Simulation summary

CsRbOsO2F4 (space group #8); HSE06 (remark: doubtful: it includes the strain energy of another functional's geometry); mixing energy relative to Rb2OsO2F4 and Cs2OsO2F4 in the C2/m structure 5.028 meV/atom